DFT results

Task: estimate the rev-vdW-DF2 on r2SCAN+rVV10 geometries result for one H2O molecule in amorphous Sc₂O₃ network (lowest-energy interstitial site of one cell, centre 1.94 Å from the nearest pristine host atom, shortest contact with the host H···O 1.34 Å) (remark: not checked against measurements; a learned potential made the glass; for the intact gas, which may also react with the glass).
Answer: solution energy (relative to the free gas, negative if bound) 0.06 eV

Task: estimate the binary-encounter-Bethe (BEB) theory on Hartree-Fock orbitals with an ωB97M-V threshold result for gaseous ZnI (name: zinc monoiodide) (remark: not checked against measurements).
Answer: total cross section for ionization by electron impact at 10 eV 0.313 Å², total cross section for ionization by electron impact at 12 eV 1.50 Å², total cross section for ionization by electron impact at 15 eV 3.31 Å², total cross section for ionization by electron impact at 20 eV 5.41 Å², total cross section for ionization by electron impact at 30 eV 7.54 Å² and total cross section for ionization by electron impact at 50 eV 8.63 Å²

Task: estimate the r2SCAN on HSE06 geometries result for a germanium interstitial in diamond cubic silicon (No. 227) (charge +1, spin 1/2, about C3v symmetry, nucleus: Si with 4 Si at 2.34 to 2.49 Å and 1 Ge at 2.46 Å, 2.46 Å from the atom with the most spin, mean of 3 alike) (remark: this charge is never the stable one; probably depends on the cell's size; the isotropic part lacks core polarization).
Answer: Si-29 contact hyperfine constant -32.4 MHz and ²⁹Si anisotropic HFCC A_aniso (A∥ = A_iso + 2A_aniso) -2.26 MHz

Q: What does PBE0-D3(BJ)//ωB97X-D3(BJ) give for the reaction ZnCl(O₂CH)(g) → Zn(O₂CH)(g) + Cl(g) (remark: not checked against measurements)?
A: The bond dissociation energy (BDE) at 0 K is 4.33 eV.

Q: What does PBEsol give for the band of the torsion of CH3 bonded to N (one mode per cell) at the reacting site after the step N-H* + Hf(NEtMe)4 → N-Hf(NEtMe)3* + HNEtMe on α-cristobalite SiO₂(101) with a surface NH₂ density of 4.9 nm⁻² (cell area 1.6 nm²) (remark: such values missed their lab check in r2SCAN+rVV10; one of several forms of this termination; the product may have lower forms)?
A: The harmonic wavenumber is 284 1/cm.

Q: What does HSE06 give for P21/c-phase HfO₂ with 12.5% of cation sites Al, 6.25% of cation sites Ce and 3.12% of O sites vacant to compensate charge (σ = 0, single SQS configuration, Hf₂₆Al₄Ce₂O₆₂) (remark: not checked against measurements)?
A: The theoretical E_g (counting any defect levels) is 3.8 eV.

Task: estimate the HSE06-D3(BJ)//r2SCAN+rVV10 result for the ligand transfer F* + SiCl2(CH3)2 → Cl* + SiFCl(CH3)2, which hands Cl to the added Zr atom (originally bonded to 6 F) on β-ZrF₄(100) carrying one extra ZrF₄ formula unit (1.54 nm² surface cell) (remark: r2SCAN+rVV10 missed its lab check on barriers).
Answer: intrinsic barrier from the adsorbed state 0.69 eV, E_TS relative to the separated reactants 0.01 eV, reverse barrier from the adsorbed products 0.92 eV and largest cumulative energy rise from any state to a later one on the reaction and desorption pathway 0.89 eV

Q: What does scalar-relativistic r2SCAN give for an isolated neutral Rb–Ir atom pair (unrestricted formalism, lowest electronic state obtained)?
A: The expectation value of the total spin-squared operator S² at r = 1.4 Å is 0.00, the expectation value of the total spin-squared operator S² at r = 1.5 Å is 0.00, the expectation value of the total spin-squared operator S² at r = 1.6 Å is 0.00, the expectation value of the total spin-squared operator S² at r = 1.8 Å is 0.00, the expectation value of the total spin-squared operator S² at r = 2 Å is 2.02 and the expectation value of the total spin-squared operator S² at r = 2.2 Å is 2.02.

Task: estimate the HSE06 (partly with r2SCAN force constants) + T-matrix result for a manganese interstitial in cubic diamond (carbon) (charge state +1) (remark: not checked against measurements; from a small supercell, whose images affect the defect strongly).
Answer: resonance frequency for phonon scattering 6.1 THz

Q: What does r2SCAN-D4//ωB97X-D3(BJ) give for the gas-phase dissociative electron attachment e⁻ + AlCl2(Me-amd) → AlCl2 + Me-amd⁻ (Me-amd: N,N'-dimethylacetamidinato) (remark: not checked against measurements)?
A: The 0 K thermochemical limit for the reaction is 3.48 eV.

Q: What does transition-state theory on r2SCAN+rVV10 give for a single Ru adatom on W(110) with Au in a quarter of its top layer (remark: not checked against measurements; the adatom is metastable, as it's lower once it enters or rearranges the surface; the added element's arrangement is assumed)?
A: The surface-diffusion hop rate per path, lowest-barrier direction, 25 °C is 2.2e-18 s⁻¹, the surface-diffusion hop rate per path, lowest-barrier direction, 100 °C is 2.5e-12 s⁻¹, the surface-diffusion hop rate per path, lowest-barrier direction, 250 °C is 2e-05 s⁻¹ and the surface-diffusion hop rate per path, lowest-barrier direction, 400 °C is 0.13 s⁻¹.

Q: What does HSE06 give for an O vacancy that has trapped two H in amorphous In–Ga–Zn oxide of composition In:Ga:Zn = 2:3:1 (remark: a learned potential made the glass; not checked against measurements; the RPA puts such levels lower in energy)?
A: The standard deviation of the (+2/0) charge transition level over sites is 0.16 eV and the std. dev. of ε(+2/0) across sites, each charge state taken after any hop to lower energy is 0.21 eV.

Task: estimate the transition-state theory on optB88-vdW//r2SCAN+rVV10 result for the reaction MoO2Cl2 → MoOCl2* + O* at a full inhibitor layer of 3-hexyne (bound by hexyne → C6H9* + H*; 2.6 per nm²) on bare TiSi₂ (C54) (001) (supercell area 1.57 nm², p_gas = 10 Pa) (remark: not checked against measurements; from a constrained structure, not a true saddle; its electronic state is in doubt; the product can fall back, so it assumes a further step that takes 1 s; the slab has a lower form; with estimated vibrations).
Answer: log10 of the net rate per site in s⁻¹ at 250 °C, ignoring competing reactions -7.5, log10 of the net rate per site in s⁻¹ at 400 °C, ignoring competing reactions -5.6 and log10 of the net rate per site in s⁻¹ at 550 °C, ignoring competing reactions -4.3

Task: estimate the rev-vdW-DF2 with HSE06 band edges result for a chromium substitutional on cadmium in wurtzite cadmium selenide (No. 186) (atoms exchanged with reservoirs of the pure elements) (remark: not checked against measurements).
Answer: formation energy with the Fermi level at midgap 1.15 eV and thermodynamically stable charge state at E_F = E_VBM + E_g/2 1 e

Task: estimate the r²SCAN result for an In atom (with a share of the trapped electrons; neighbours O at 2.16, 2.22, 2.31 and 2.41 Å; nearest metal In at 3.19 Å; 1.85 Å from the defect) at an O vacancy (charge 0; the missing O was bonded to 3 In; nearest metals In at 1.9 Å, In at 2.0 Å, In at 2.3 Å, In at 3.5 Å and In at 3.8 Å) in amorphous In-Ga-Zn oxide (In:Ga:Zn = 10:1:1) (remark: such values missed their lab check, which had only other elements; a learned potential made the glass; it may ionize in a larger cell; the sign means little, as η is near 1).
Answer: nuclear quadrupole interaction constant C_Q(¹¹⁵In) 103 MHz and asymmetry parameter η of the electric field gradient tensor 0.82

Q: What does RPBE ΔSCF on r2SCAN+rVV10 geometries give for a C atom (bonded to 3 H and C) of intact adsorbed EtOH on clean Al(111) surface (coverage = 0.91/nm2) (remark: its lab check passed, but had no case like this; the hole is probably overscreened in this small cell)?
A: The binding energy of the C 1s photoemission line (zero at the Fermi level, calibrated using one measured line) is 286.01 eV.

Q: What does r²SCAN give for Re solute at the Σ11 (332)/[11̄0] symmetrical tilt grain boundary of bcc Mo (Mo-site substitution, d = 1.9 Å from the GB plane, GB area per solute 0.93 nm²) (remark: this method missed its lab check)?
A: The dopant or impurity segregation energy, bulk Mo substitutional site as zero (negative if trapped) is -0.26 eV.

Task: estimate the transition-state theory on ωB97M-V//r2SCAN+rVV10 result for tricarbonyl(2,3-dimethylbutadiene)ruthenium adsorbed on a-Si₃N₄ with 4.3 NH₂/nm² and 4.3 NH/nm² (supercell area 1.16 nm², p_gas = 10 Pa) (remark: not checked against measurements; one patch of a glass that a learned potential made; the slab has a lower form).
Answer: log10 θ_mol,eq (fractional, non-reactive) at 250 °C -6.7

Task: estimate the LAK on r2SCAN geometries result for a Ga atom (neighbours O at 1.85, 1.89, 1.92, 2.06 and 2.30 Å; nearest metal Zn at 3.05 Å; 2.83 Å from the defect) at interstitial H (charge +1; as a hydroxyl; nearest metals Zn at 2.5 Å, In at 2.7 Å, Ga at 2.8 Å, Ga at 3.0 Å and In at 3.1 Å) in amorphous multicomponent oxide with In, Ga and Zn cations in a mole ratio of 3:1:2 (remark: such values missed their lab check; a learned potential made the glass; the structure isn't a minimum in HSE06).
Answer: ⁷¹Ga quadrupole coupling C_Q (eQV_zz/h) -26.9 MHz and asymmetry parameter η of the electric field gradient tensor 0.62

Q: What does PBEsol on r2SCAN+rVV10 geometries give for a proton bound to O at the 180° domain wall on (100) in tetragonal PbTiO3 (epitaxially strained to SrTiO₃ (a and b fixed), charge state q = +1, defect at fractional coordinates (0.5, 0, 0.5) of the non-polar parent cell, one defect per 65 Å² of wall) (remark: not checked against measurements; uncorrected for its images' field, which can attract the wall)?
A: The domain-wall binding energy of the defect (positive = bound) is 0.231 eV and the absolute difference in defect energy between the two domains is 0.001 eV.

Task: estimate the r2SCAN + defect scattering theory result for HfSi₂ (hafnium disilicide) (No. 63) (remark: not checked against measurements).
Answer: Δρ_0 per at.% excess Si, Hf-vacancy-compensated, dilute limit 59.7 μΩ cm

Q: What does r2SCAN with a full core hole give for an O atom (neighbours Ga at 1.83 Å (which has 4 O), Zn at 1.96 Å (4 O), In at 2.19 Å (6 O), In at 2.40 Å (6 O)) in amorphous multicomponent oxide with In, Ga and Zn cations in a mole ratio of 5:1:3 (undefected host, quenched structure no. 1, broadening width 1 eV, energies corrected to reproduce the experimental peak in ZnO) (remark: not checked against measurements; a learned potential made the glass)?
A: The σ_peak (O K-edge absorption, 1st of 3 peaks) is 1.13 Mb, the X-ray absorption cross-section σ at the 2nd of 3 O K-edge peaks is 0.88 Mb and the O K-edge absorption cross section at the 3rd of 3 peaks is 0.67 Mb.

Q: What does ωB97M-V//ωB97X-D3(BJ) give for the gas-phase ion-pair formation e⁻ + Si(NEt2) → Si⁻ + NEt2⁺ (rearranged) + e⁻ (remark: not checked against measurements)?
A: The 0 K thermochemical limit for the reaction is 7.69 eV.

Task: estimate the HSE06 on r2SCAN geometries result for an O atom (bonded to 2 Ga and 1 Zn; 3.45 Å from the defect) at an O vacancy (charge +2; the missing O was bonded to 1 In and 2 Zn; nearest metals In at 2.3 Å, Zn at 2.6 Å, Zn at 2.9 Å, Zn at 2.9 Å and Zn at 3.1 Å) in amorphous multicomponent oxide with In, Ga and Zn cations in a mole ratio of 1:3:6 (remark: such values missed their lab check; a learned potential made the glass).
Answer: C_Q (e²qQ/h) of ¹⁷O 4.93 MHz